Computed values

W₂C [P3̄1m], vacancy-mediated copper diffusion, on W's site, paired with a vacancy of W
functional: HSE06 on r²SCAN geometries
remark: not checked against measurements; a hybrid on so coarse a k-mesh is unreliable in a metal; activation energies built on it missed their lab check
diffusion barrier along [001]: 2.95 eV

Sc- and P-codoped o-Hf₀.₅Zr₀.₅O₂ (Pca2₁), Sc at 3.12% and P at 3.12% of the cation sublattice, stress-free, one quasi-random Hf15Zr15ScPO64 cell
functional: r²SCAN+rVV10
remark: not checked against measurements
average ion-clamped dielectric constant ε∞: 4.81

hydrogen-passivated Si(100)-2×1 surface with a single H on every dimer atom, Cl atom (in Cl3In; bonded to In; one of 2 alike) of reacted InCl3 (inserted into a surface Si-Si bond), coverage 0.85 per nm²
functional: r²SCAN ΔSCF on r²SCAN+rVV10 geometries
remark: not checked against measurements; other products may be lower
Cl 2p3/2 BE shift (reference: Cl attached to In in InCl₃ vapor): -3.21 eV
Cl 2p3/2 XPS shift due to initial-state effects, relative to In-bound Cl in InCl₃ vapor: -1.68 eV
final-state effect on the Cl 2p3/2 core-electron binding energy shift from Cl bonded to In in gaseous InCl₃: -1.53 eV

clean m-HfO₂(1̄11), Cl atom (in Cl3Hf; bonded to Hf, and to Hf of the surface; one of 2 alike) of the adsorbed product of the step HfCl4 → HfCl3* + Cl*, coverage 0.76 per nm²
functional: r²SCAN ΔSCF on r²SCAN+rVV10 geometries
remark: its lab check passed, but had no case like this; the product may have lower forms
Cl 2p3/2 XPS peak position on a binding-energy scale zeroed at the adsorbate-free surface's vacuum level and calibrated with one measured line: 203.94 eV

amorphous In-Zn oxide (In:Zn = 1:5), Zn atom (bonded to 4 O; 3.77 Å from the defect) at an O vacancy (charge +2; the missing O was bonded to 4 Zn; nearest metals Zn at 2.1 Å, Zn at 2.5 Å, Zn at 2.6 Å, Zn at 2.7 Å and Zn at 3.7 Å)
functional: LAK on r²SCAN geometries
remark: such values missed their lab check; a learned potential made the glass; includes a lasting rearrangement of the glass
⁶⁷Zn NMR quadrupolar coupling parameter C_Q: 16.2 MHz

GaN, V_{Ga}-Si_{Ga} pair, charge +1, spin 3/2, about C1 symmetry
functional: PBEsol on HSE06 geometries
remark: a state with opposed spins is lower; the ground state is unsure
N↑ − N↓ summed over all Ga atoms: 0.01 electrons
N↑ − N↓ summed over all N atoms: 2.99 electrons
N↑ − N↓ summed over all Si atoms: 0.00 electrons

aqueous conversion of [Ce(C2H4NO2)2(H2O)5]⁺ (capped square antiprismatic, doublet, ligand bound by 2 amine N and 2 carboxyl O) to [Ce(C2H4NO2)2(H2O)6]⁺ (capped square antiprismatic, doublet, ligand bound by 1 amine N and 2 carboxyl O), balanced by liquid water; ligand, in any protonation state: glycinate
functional: ωB97M-V/SMD//B3LYP-D4 with 12 explicit outer waters and a learned potential's vibrations
remark: not checked against measurements; unsure by about 10 kJ/mol
ΔG° at 25 °C: 23.0 kJ/mol

Rh adatom on free-standing single-layer hexagonal BN with a four-atom vacancy (one N plus its three nearest neighbours) whose 6 rim atoms are singly H-terminated
functional: r²SCAN+rVV10
remark: not checked against measurements
Eb for penetration through the sheet, from the landing site: 0.41 eV
ΔE‡ for passage through the sheet from the most stable site: 0.47 eV